## RbAu2F7 (space group C2/c)
r²SCAN results
per-atom electron population of the occupied Rb(4p) states: 6.0
barycentre of the filled part of the Rb 4p band referenced to the valence band edge E$_{v}$: -7.34 eV
per-atom electron population of the occupied Au(5d) states: 8.6
barycentre of the filled part of the Au 5d band referenced to the valence band edge E$_{v}$: -2.85 eV
per-atom electron population of the occupied F(2p) states: 5.6
barycentre of the filled part of the F 2p band referenced to the valence band edge E$_{v}$: -2.84 eV

## NbPtGe (space group P-62m)
r²SCAN results
resistivity–mean free path product along the worst axis: 80.0 ×10⁻¹⁶ Ω m²

## Al$_{5}$P$_{3}$S$_{3}$ (space group Pmm2, orthorhombic)
HSE results
calculated energy gap: 2.5 eV

## K$_{2}$CuBr$_{4}$ (space group P4/mmm, tetragonal)
r2SCAN+U+rVV10 results
mean K Bader volume: 21.2 Å^3
mean Cu Bader volume: 16.8 Å^3
mean Br Bader volume: 38.8 Å^3

## Rb2SeBr6 (space group Fm-3m)
r2SCAN+rVV10 results
Se–Br nearest-neighbor distance: 2.58 Å
Rb–Br nearest-neighbor distance: 3.70 Å

## NiNbO4 (space group C2/m)
r2SCAN+U results
Nb NQCC (absolute value): 38.0 MHz
highest Nb NQR frequency: 6.33 MHz

## CuNiTe$_{3}$ (space group Cmc2$_{1}$, orthorhombic)
r²SCAN results
Ni NQCC (absolute value): 5.76 MHz
highest Ni NQR frequency: 2.97 MHz

## FeNF2 (space group C2/m)
r2SCAN+U+rVV10 results
K/G: 2.11
longitudinal sound velocity: 3.32 km s⁻¹
transverse sound velocity: 1.79 km s⁻¹
average speed of sound: 2.00 km s⁻¹
Debye temperature T$_{D}$: 236 K
κ$_{ph}$,min: 0.60 W/m-K